First-principles data

Within DFT-HSE06, a Gd_{Zr} center in zircon-type ZrSiO4 (remark: a lower state may be missing; a further charge may be stable; not checked against measurements) is found to have a highest stable charge of 1 e and a lowest stable charge of -1 e.
An unsupported nanowire of diameter 2.04 nm with its axis along [110], made of cubic Ag (Fm-3m, #225) (55 atoms/cell) was studied in RPBE on rescaled r2SCAN geometries (remark: this method missed its lab check on elements' work functions), where its work function equals 4.06 eV.
an N vacancy near the interface of Si3N4 on the polar faces of GaN (1.8 Å into the amorphous Si3N4 from interface 2, the N face, (000-1), of GaN against Si3N4, total charge +2, reaction: H in the N vacancy → the vacancy + H on a nearby anion) was studied in r2SCAN + harmonic transition-state theory (remark: one path at one site in one model; only H's modes are counted; no tunnelling; not checked against measurements), where its kinetic isotope effect on the forward rate, hydrogen over deuterium (at 125 °C) equals 2.0, its kinetic isotope effect on the forward rate, hydrogen over deuterium (at 400 °C) equals 1.7, its kinetic isotope effect on the reverse rate, hydrogen over deuterium (at 125 °C) equals 3.6 and its kinetic isotope effect on the reverse rate, hydrogen over deuterium (at 400 °C) equals 2.2.
Within r2SCAN on HSE06 geometries, O on N's site next to interstitial H in wurtzite AlN (P63mc) (charge +1, spin 1/2, about Cs symmetry, nucleus: O with 4 Al at 1.93 to 1.98 Å, part of the defect, 2.32 Å from the atom with the most spin) (remark: this charge is never the stable one; in a test radical the isotropic part was over 25% off the all-electron value) is found to have an isotropic ¹⁷O hyperfine coupling a of -17.3 MHz and an axial ¹⁷O hyperfine coupling b (A∥ = a + 2b) of -4.47 MHz.
Within DFT-r2SCAN, Mn diffusing interstitially in cubic TiN (Fm-3m, #225) is found to have a Bader charge of Mn (in the lowest state) of 0.55 e, a magnetic moment of Mn (in the lowest state) of 0.0 μB, a relaxation volume (in the lowest state) of 16.7 Å³, a shortest Mn-N distance (in the lowest state) of 1.84 Å and a shortest Mn-Ti distance (in the lowest state) of 1.90 Å.
Within r2SCAN ΔSCF, an O atom (neighbours Ga at 1.88 Å (which has 5 O), Ga at 2.05 Å (5 O), In at 2.10 Å (5 O), In at 2.37 Å (6 O)) in amorphous In-Ga-O with In:Ga = 1:1 (no defects, quench #3) (remark: not checked against measurements; a learned potential made the glass) is found to have a core-level O 1s binding-energy shift (relative to its element's mean in the defect-free film) of 0.11 eV.
The etch step *Hf + *OH + HF(g) + H2O(g) → *Hf-F + H2O(g) + H2O(g) (HF turning OH into H2O, with H2O as the proton's relay) on aminated m-HfO2(001) with 3.8 bridging NH2 and 3.8 bridging OH per nm² (1.06 nm² slab cell) was studied in HSE06-D3(BJ)//r2SCAN+rVV10 (remark: not checked against measurements; a barrierless path may exist; other bonds change too; the surface is metastable, as it has a lower form), where its reverse barrier (from the adsorbed products) equals 0.90 eV and its overall barrier (largest rise from any state to a later one, desorption included) equals 1.55 eV.
The reaction Ni* + TiF4(g) → [1 Ti in Ni's place, with 2 F adsorbed]* + NiF2(g) at a top Ni atom (originally bonded to 5 O) on clean (100) surface of NiO (1.38 nm² slab cell) was studied in HSE06-D3(BJ)//r2SCAN+rVV10 (remark: not checked against measurements), where its reaction energy of the conversion equals 1.54 eV.
Within r2SCAN+rVV10, Au on S's site in free-standing monolayer 2H-MoS2 (remark: a lower bound, as the guest's own compounds aren't counted; not checked against measurements) is found to have a formation energy when neutral (Mo-rich, with Au from fcc Au) of 2.16 eV and a formation energy when neutral (S-rich, with Au from fcc Au) of 3.55 eV.
the gas-phase reaction Sn(iPr)(NMe2)3 + NH3 → Sn(NH2)(NMe2)3 + C3H8 was studied in transition-state theory on CCSD(T)//PBE0-D3(BJ) (remark: not checked against measurements; the barrier from the reactants' complex may be much higher), where its log10 of the rate per molecule in s⁻¹ under 100 Pa of the co-reactant (200 °C) equals -17.1, its log10 of the rate per molecule in s⁻¹ under 100 Pa of the co-reactant (300 °C) equals -13.6 and its log10 of the rate per molecule in s⁻¹ under 100 Pa of the co-reactant (400 °C) equals -11.1.
Within rev-vdW-DF2, SiH2SiH2 on the silicon-terminated IrSi(011) surface, Miller index referred to axes b < a < c (remark: an adsorbate has partly split; a pose with a barely broken bond is lower; some starts fell apart, so it may be short-lived) is found to have a net Bader charge on the adsorbate of 0.75 e, a work function change on adsorption (one adsorbate per 1.57 nm²) of -0.05 eV and a highest harmonic wavenumber of the adsorbate of 2148 cm-1.
A Sr atom (bonded to 10 C) of gaseous bis(pentamethylcyclopentadienyl)strontium (Sr(C5Me5)2) (isolated molecule) was studied in HSE06 ΔSCF on r2SCAN+rVV10 geometries (remark: its lab check passed, but lacked some of these elements), where its core-level Sr 3d5/2 binding-energy shift (relative to Sr bonded to 10 C in gaseous SrCp2) equals -0.90 eV.
Within ωB97M-V//ωB97X-D3(BJ), the gas-phase dissociative electron attachment e⁻ + MoCl4(OMe) → MoCl4 + OCH3⁻ (remark: not checked against measurements) is found to have a thermochemical threshold energy at 0 K of 0.65 eV.
Within rev-vdW-DF2 on r2SCAN+rVV10 geometries, one Li atom on free-standing monolayer 1H-MoS2 with two S vacancies, one in each face and as close as they can be (remark: the same calculation in r2SCAN+rVV10 missed its lab check; the path crosses beside the opening) is found to have an energy relative to the free atom (at the transition state for passing through) of 2.01 eV and an energy relative to an adatom on the pristine sheet (at the transition state for passing through) of 3.74 eV.
the gas-phase dissociative electron attachment e⁻ + SnMeBr3 → SnBr3⁻ + CH3 was studied in PBE0-D3(BJ)//ωB97X-D3(BJ) (remark: not checked against measurements), where its thermochemical threshold energy at 0 K equals -1.25 eV.
the gas-phase reaction SeEt2 → SeHEt + C2H4 was studied in transition-state theory on ωB97M(2)//PBE0-D3(BJ) (remark: not checked against measurements), where its log10 of the high-pressure rate constant in s⁻¹ (200 °C) equals -15.7, its log10 of the high-pressure rate constant in s⁻¹ (300 °C) equals -10.5 and its log10 of the high-pressure rate constant in s⁻¹ (400 °C) equals -6.8.
an interstitial H2O (molecular or as 2 OH) in a-In-Ga-Zn-O with In:Ga:Zn = 4:1:1 (at a site beside a void where it rests at charge 0 as two hydroxyls, with O bonded to In at 2.06 Å, In at 2.18 Å, and O bonded to Zn at 1.98 Å, In at 2.10 Å, Fermi level at the conduction band minimum, against water vapour) was studied in DFT-r2SCAN (remark: a learned potential made the glass; not checked against measurements, and a related check on crystals missed; without dispersion; one site in one model; includes a lasting rearrangement of the glass), where its formation energy (charge 0) equals -2.03 eV.
Within ωB97M-V//ωB97X-D3(BJ), the reactant complex of the gas-phase protolysis SiH2Cl2 + N2H4 → SiH2ClNHNH2 + HCl (singlet) (remark: not checked against measurements) is found to have an enthalpy at 298 K relative to the separated reactants of -26.1 kJ/mol.
a 2-atom Ru cluster on Co(0001) (lowest form found, unreacted with the surface) was studied in r2SCAN+rVV10 (remark: this method missed its lab check), where its binding energy per atom against isolated adatoms (positive if bound) equals 0.13 eV, its energy to detach one atom as an isolated adatom equals 0.27 eV, its energy per atom relative to the bulk metal equals 1.61 eV and its binding energy per atom against free atoms (positive if bound) equals 5.06 eV.
Within unimolecular rate theory on ωB97M(2)//PBE0-D3(BJ), gaseous Al(CH3CH(CH2)CH3)2(iPr-amd) (10 Pa in 100 Pa of N2, iPr-amd: N,N'-diisopropylacetamidinate) (remark: the same calculation in ωB97M-V missed its lab check on main-group rates) is found to have a log10 of the total one-step unimolecular decomposition rate in s⁻¹ (100 °C) of -14.4, a log10 of the total one-step unimolecular decomposition rate in s⁻¹ (200 °C) of -8.6, a log10 of the total one-step unimolecular decomposition rate in s⁻¹ (300 °C) of -4.8, a log10 of the total one-step unimolecular decomposition rate in s⁻¹ (400 °C) of -2.1 and a temperature at which the total one-step unimolecular decomposition rate reaches 0.01 s⁻¹ of 405 °C.
Within r2SCAN on r2SCAN+rVV10 geometries, a C atom (in C7H13HfN2; bonded to 3 H and N; one of 2 alike) of the adsorbed product of the step N-Hf(C5H5)(NMe2)2* + NH3 → N-Hf(C5H5)(NH2)(NMe2)* + HNMe2 (earlier: HfCp(NMe2)3 binds at N-H and loses NMe2 as HNMe2) on β-Si3N4(0001) with 6.0 NH2 and 6.0 NH per nm² (coverage 0.67 per nm²) (remark: the product may have lower forms) is found to have a Bader charge of C (ground state) of 0.36 e, a Bader charge of C (with the core hole, counting its charge) of -0.76 e, an adsorbate's gain of Bader electrons with the core hole (which overstates the charge transfer) of 0.11 and a range of the initial-state C 1s shifts over the like atoms (highest less lowest) of 0.11 eV.
Within RPBE//rev-vdW-DF2, the reaction COH* → OH* + C* on Co/Si-terminated CoSi(100) is found to have an activation barrier from the adsorbed reactant of 1.23 eV.
Within PBEsol on HSE06 geometries, an Ir_{Ga} center in monoclinic InGaZnO4 (P2/m, #10) (Ga and Zn ordered in rows, charge +1, spin 1/2, about Cs symmetry, nucleus: In with 6 O at 2.16 to 2.23 Å, 5.0 Å from the atom with the most spin, mean of 2 alike) (remark: the isotropic part lacks core polarization) is found to have an isotropic ¹¹⁵In hyperfine coupling a of 8.16 MHz and an axial ¹¹⁵In hyperfine coupling b (A∥ = a + 2b) of 0.22 MHz.
Within DFT-HSE06, an added F atom (bonded to 1 Si at 1.58 Å; 5.8 Å into the amorphous SiO2 from the interface) at an O vacancy with added F (charge 0; spin moment 1 μB; 3.8 Å into the amorphous SiO2 from the interface) in a stack of film of SiO2 on (001) Si0.75Ge0.25 fully strained to Si (remark: one small model of the interface; the alloy is an ordered stand-in) is found to have an intrinsic-atomic-orbital (IAO) charge of F (ground state) of -0.54 e.